Calculated properties

r2SCAN on HSE06 geometries run on ferroelectric orthorhombic hafnium oxide, F–Zr complex (F_O–Zr_Hf), charge 0, spin 1/2, on the O site with 3 Hf at a mean 2.10 Å, about C1 symmetry, nucleus: Hf with 7 O at 2.04 to 2.26 Å, 3.48 Å from the atom with the most spin (remark: the electron may be partly the host's own) finished: Voronoi atomic spin population ρ = 0.008 electrons